Computed values

## L12 Ni3Fe
PBEsol results
lowest zone-centre optic mode frequency (negative when imaginary): 211.4 cm⁻¹

## Sn6SiO8 (F-43m), at 2.5 GPa
r²SCAN results
lowest zone-centre optic mode frequency (negative when imaginary): -76.36 cm⁻¹

## Ta3Nb4 (#139), -2.4% (001) biaxial strain
HSE06 results
lowest zone-centre optic mode frequency (negative when imaginary): 29.42 cm⁻¹

## half-Heusler VCoGe
CAM-B3LYP results
lowest zone-centre optic mode frequency (negative when imaginary): 263.2 cm⁻¹

## Cu3TaSe3Te (#160)
PBEsol results
lowest zone-centre optic mode frequency (negative when imaginary): 69.62 cm⁻¹
⟨ε_∞⟩: 8.150
mean κ_lat (T = 300 K): 4.853 W m⁻¹ K⁻¹
in-plane (⊥ c) lattice thermal conductivity at 300 K: 4.793 W m⁻¹ K⁻¹
κ_L along the c axis at 300 K: 4.972 W m⁻¹ K⁻¹
isotropic average of the lattice thermal conductivity tensor at 300 K in the absence of isotopic disorder: 4.909 W m⁻¹ K⁻¹

## RuCu3 (#221)
LDA results
lowest zone-centre optic mode frequency (negative when imaginary): 162.9 cm⁻¹

## BaNi2Pb2O7 (I4/mmm)
SevenNet-0 (machine-learned potential) results
remark: not the ground state
lowest zone-centre optic mode frequency (negative when imaginary): 49.40 cm⁻¹

## AuRhS2 (R-3m)
SevenNet-l3i5 (machine-learned potential) results
lowest zone-centre optic mode frequency (negative when imaginary): 66.15 cm⁻¹

## Cd4HgSeTe4 (#82), uniaxial strain ε = -2.4% along [110]
PET-MAD-S 1.6 (machine-learned potential) results
lowest zone-centre optic mode frequency (negative when imaginary): 30.25 cm⁻¹

## WRu2Ir (Cmcm)
PBEsol results
lowest zone-centre optic mode frequency (negative when imaginary): 105.6 cm⁻¹
electron-phonon interaction constant lambda: 0.317
electron mean free path (EMFP) at 300 K: 9.001 nm

## L12 TiIr3, +1% (001) biaxial strain
LDA results
lowest zone-centre optic mode frequency (negative when imaginary): 130.7 cm⁻¹

## In4P2AsSb (#156), P = 2 GPa
GFN1-xTB (tight binding) results
lowest zone-centre optic mode frequency (negative when imaginary): -25.19 cm⁻¹

## TaW3 (#71), -2% (001) biaxial strain
r²SCAN results
lowest zone-centre optic mode frequency (negative when imaginary): 140.9 cm⁻¹

## Nb8Ag (I4/mmm), +1% biaxial strain in the (001) plane
GFN1-xTB (tight binding) results
lowest zone-centre optic mode frequency (negative when imaginary): 55.29 cm⁻¹

## In3Al2GaSb6 (#157)
r²SCAN results
lowest zone-centre optic mode frequency (negative when imaginary): 38.45 cm⁻¹

## chalcopyrite AgAlS2 (I-42d), +2.4% biaxial strain in the (001) plane, other dimensions held
r²SCAN results
lowest zone-centre optic mode frequency (negative when imaginary): 40.10 cm⁻¹

## B7P4Sb3 (R3m)
PBEsol results
lowest zone-centre optic mode frequency (negative when imaginary): 62.49 cm⁻¹

## Rb2LaBiS4 (P2/m)
SevenNet-l3i5 (machine-learned potential) results
lowest zone-centre optic mode frequency (negative when imaginary): 18.73 cm⁻¹

## CdLaYAl (#216)
PBEsol results
lowest zone-centre optic mode frequency (negative when imaginary): 99.63 cm⁻¹
electron-phonon interaction constant lambda: 0.447
electron mean free path (EMFP) at 300 K: 4.028 nm

## MoTiSiGe3 (#5), -0.75% (010) biaxial strain
r²SCAN results
lowest zone-centre optic mode frequency (negative when imaginary): 126.1 cm⁻¹

## CdHg2ZnS4 (#8), uniaxial strain ε = -1.5% along [100]
r²SCAN results
lowest zone-centre optic mode frequency (negative when imaginary): 18.85 cm⁻¹

## lithium borocarbide (#187)
PET-OMat-S (machine-learned potential) results
lowest zone-centre optic mode frequency (negative when imaginary): 331.4 cm⁻¹

## SrMgAgSn2 (#119), uniaxial strain ε = +1.5% along [001]
SevenNet-l3i5 (machine-learned potential) results
lowest zone-centre optic mode frequency (negative when imaginary): 20.41 cm⁻¹

## Ba2PdAuP2 (#187), P = 4 GPa
r²SCAN results
lowest zone-centre optic mode frequency (negative when imaginary): 68.51 cm⁻¹

## SnCdZn6Se8 (#111)
PET-OMat-S (machine-learned potential) results
lowest zone-centre optic mode frequency (negative when imaginary): -29.50 cm⁻¹

## AuAl4Si (P4/mmm)
r²SCAN results
lowest zone-centre optic mode frequency (negative when imaginary): 130.8 cm⁻¹

## InAl3P3As (#6)
PBEsol results
lowest zone-centre optic mode frequency (negative when imaginary): 58.40 cm⁻¹

## LiAg2Si (#225)
rev-vdW-DF2 results
lowest zone-centre optic mode frequency (negative when imaginary): 96.02 cm⁻¹

## HgCd4STe4 (#160), -0.8% (0001) biaxial strain
r²SCAN results
lowest zone-centre optic mode frequency (negative when imaginary): 17.28 cm⁻¹

## Cu2InFeSe4 (I-42m)
PBEsol results
lowest zone-centre optic mode frequency (negative when imaginary): 59.98 cm⁻¹

## LuSnSbO6 (#149)
r²SCAN+D3(BJ) results
lowest zone-centre optic mode frequency (negative when imaginary): 122.7 cm⁻¹
⟨ε_∞⟩: 3.776
orientationally averaged refractive index in the long-wavelength limit: 1.943
optical anisotropy Δn (n_e − n_o): -0.112

## V2SSeTe2 (P3m1)
rVV10 results
lowest zone-centre optic mode frequency (negative when imaginary): 23.56 cm⁻¹